Within GGA-PBEsol, Ta2MoCN2 (#6) is found to have a density of states within about 0.4 eV of the Fermi level of 0.195 states/eV per atom. Within vdW-DF-C09, PdAu (R-3m) (under +0.8% of biaxial strain in the (0001) plane ({111} on the underlying cubic axes)) (remark: doubtful) is found to have a density of states within about 0.4 eV of the Fermi level of 0.638 states/eV per atom. Within SCAN, an In atom occupying an Al lattice site (In<sub>Al</sub>) in MoRu<sub>2</sub>Al (#225) (substituted fraction x = 1/8) is found to have a density of states within about 0.4 eV of the Fermi level of 0.772 states/eV per atom. A Hf atom occupying a Sc lattice site (Hf<sub>Sc</sub>) in ScZn<sub>3</sub> (#194) (25% Hf substitution) was studied in GGA-PBE, where its density of states within about 0.4 eV of the Fermi level equals 0.446 states/eV per atom. NiCuAl<sub>5</sub> (#160) was studied in r2SCAN+SOC, where its density of states within about 0.4 eV of the Fermi level equals 0.359 states/eV per atom. PaIr<sub>3</sub> (#123) (biaxially strained by +2.4% in the (001) plane) was studied in LDA, where its density of states within about 0.4 eV of the Fermi level equals 0.571 states/eV per atom. Pb substituting for In (next to 6 In and 6 Sc) in ScTaInC (P-6m2) (25% Pb) was studied in RPBE, where its density of states within about 0.4 eV of the Fermi level equals 0.334 states/eV per atom. Within r²SCAN, RuNiSi (Pm) is found to have a density of states within about 0.4 eV of the Fermi level of 0.656 states/eV per atom. Within GGA-PBE, C substituting for N (next to 3 Mo and 3 Nb) in NbMoN2 (P-6m2) (6.25% C) is found to have a density of states within about 0.4 eV of the Fermi level of 0.382 states/eV per atom. Neutral Ir on the Ni site (Ir<sub>Ni</sub>) in IrNiAs (#129) (periodic cell with 24 atoms) was studied in GGA-PBEsol (remark: doubtful), where its density of states within about 0.4 eV of the Fermi level equals 0.332 states/eV per atom. An O atom occupying a B lattice site (O<sub>B</sub>) in AlB2-type zirconium diboride (substituted fraction x = 1/16) was studied in GGA-PBE, where its density of states within about 0.4 eV of the Fermi level equals 0.174 states/eV per atom. Neutral B on the Ni site (B<sub>Ni</sub>) in YNi<sub>2</sub>B<sub>2</sub>C (yttrium nickel borocarbide) (#139) (periodic cell with 30 atoms) was studied in GGA-PBE (remark: doubtful: the average over energy may be far from the value at the Fermi level itself, and can even change the other way), where its density of states within about 0.4 eV of the Fermi level equals 0.400 states/eV per atom.